r2SCAN, harmonic gives hexagonal ordered TbNi₃In₀.₅Al₄.₅ (space group P6/mmm) (element: In) a root-mean-square displacement of In along one axis at 298 K by r2SCAN of 0.088 Å.